Calculated properties

Crystal  Symmetry  System  Functional  Remark  Result
clean m-ZrO2(-111)  -  C atom (bonded to 3 H and C) of intact adsorbed EtSH, surface coverage 0.75 nm⁻²  HSE06 ΔSCF on r²SCAN+rVV10 geometries  not checked against measurements  Eb(C 1s) − Eb(1s of C bonded to 3 H and C in gaseous EtSH) -0.73 eV
Ge  Fd-3m  S_Ge at the ISF on the (111) plane, in the q = 0 charge state  r²SCAN (VASP)  -  net atomic charge of S from Bader analysis, site nearest the fault plane -0.7 e; d_min(S–Ge) at the site closest to the fault plane 2.554 angstrom; distance of the S atom from its nominal position when occupying the site nearest the fault plane 0.01 angstrom; net atomic charge of S from Bader analysis, far from the fault -0.6 e; shortest S–Ge bond length far from the fault 2.540 angstrom; off-center displacement of S far from the fault 0.01 angstrom
aqueous [Ir(OH)(H2O)5]²⁺  -  octahedral, singlet  ωB97M-V/SMD//B3LYP-D4 with no outer waters  -  HOMO energy -9.305 eV; energy of the lowest unoccupied molecular orbital (which may be diffuse) 0.366 eV; gas-to-solution transfer energy (continuum solvent model) -975.4 kJ mol⁻¹; electric dipole moment with respect to the center of mass 4.80 D
an isolated pair of neutral Cr and Pt atoms  -  lowest electronic state found  scalar-relativistic r²SCAN  -  highest occupied orbital eigenvalue εH at 1.3 Å -2.86 eV; highest occupied orbital eigenvalue εH at 1.4 Å -2.98 eV; highest occupied orbital eigenvalue εH at 1.5 Å -3.60 eV; highest occupied orbital eigenvalue εH at 1.6 Å -3.93 eV; highest occupied orbital eigenvalue εH at 1.8 Å -4.25 eV; highest occupied orbital eigenvalue εH at 2 Å -4.40 eV
the reaction cyclo[C(CH2CH2)CH(O)CHCHCHCH]* → cyclo[C(CH2CH)CH(O)CHCHCHCH]* + H* on Ru(10-11)  -  -  harmonic transition-state theory on r²SCAN+rVV10//rev-vdW-DF2  the same calculation in rev-vdW-DF2 missed its lab check on barriers  decadic logarithm of the forward rate coefficient in s⁻¹ at 200 °C 11.0; decadic logarithm of the forward rate coefficient in s⁻¹ at 300 °C 11.4; decadic logarithm of the forward rate coefficient in s⁻¹ at 400 °C 11.7; log10 of the reverse rate constant in s⁻¹ at 300 °C, per site at unit coverages 6.9
Al  Fm-3m  (111) cleavage through a layer of substitutional Cd on Al sites, 1 Cd per 4 primitive in-plane unit cells (planar density 3.63 × 10¹⁴ cm⁻²), electrically neutral cell, fracture plane between layers initially 2.30 Å apart  DFT (r2SCAN)  not checked against measurements  ideal work of separation to form two relaxed surfaces 1.494 J m⁻²
solid Mo  Im-3m  etch reaction Mo(s) + 5 CO(g) → Mo(CO)5(g)  r²SCAN+rVV10  -  energy change of the overall reaction per etched atom -3.41 eV
Al:HfO2, monoclinic P21/c, with Al on 6.25% of cation sites, compensating V_O on 1.56% and uncompensated V_O on 1.56% of O sites  -  zero stress, one Hf30Al2O62 special quasirandom structure (SQS)  DFT (LDA)  not checked against measurements  mean static dielectric constant at fixed strain 17.4; mean electronic dielectric constant 5.04; smallest principal component of the clamped static dielectric tensor 14.6; intermediate principal clamped static permittivity ε^S 18.0; largest principal static dielectric constant at fixed strain 19.6
a-InZnO (In:Zn = 1:3)  -  O atom (bonded to 1 In and 4 Zn at 1.95 to 2.27 Å), undefected host, quenched structure no. 4  HSE06 on r²SCAN geometries  such values missed their lab check; a learned potential made the glass  ¹⁷O C_Q 1.37 MHz
In2Au3  P-3m1  DFT-r2SCAN optimised crystal structure  PBEsol + Boltzmann transport with a constant relaxation time  the same calculation in r2SCAN missed its lab check on Hall coefficients for a constant mean free path; the lattice has imaginary phonons at 295 K in one or more functionals  low-field Hall coefficient R0 for H ∥ a at T = 295 K 0.769 ×10⁻¹⁰ m³/C; ordinary Hall resistivity per unit field ρH/B at 295 K for weak B along c (negative for electron-like conduction) 0.835 ×10⁻¹⁰ m³/C; ordinary Hall coefficient R0 in the weak-field limit at 295 K, averaged over directions (negative for electron-like carriers) 0.791 ×10⁻¹⁰ m³/C
bare Rh(111) slab  -  reaction BuSH → C4H9S* + H* (by C-H scission; BuSH = butanethiol), at a gas pressure of 10 Pa, in a 0.99 nm² simulation cell  transition-state theory on rev-vdW-DF2//r²SCAN+rVV10  this method missed its lab check on sticking probabilities; a lower path may exist; assumes that the H is carried off; its electronic state is in doubt; r2SCAN+rVV10's magnetism here may be an artefact; with estimated vibrations  log10 of the site-normalised net rate (s⁻¹) at 150 °C, parallel reactions not considered 4.4; log10 of the site-normalised net rate (s⁻¹) at 250 °C, parallel reactions not considered 4.4; log10 of the site-normalised net rate (s⁻¹) at 350 °C, parallel reactions not considered 4.3; log10 of the site-normalised net rate (s⁻¹) at 450 °C, parallel reactions not considered 4.3
transformation of H2O2 plus Si(OH)(SiH3)2(SnH3) into H2O plus Si(OH)(SiH3)(SnH3)(OSiH3) under aqueous conditions  -  1 M undissociated species in pure water, implicit solvent only  PBE0-D3(BJ)/SMD//B3LYP-D4  checked against only a few measurements  free-energy change ΔG from reactants to products at 25 °C -486.8 kJ mol⁻¹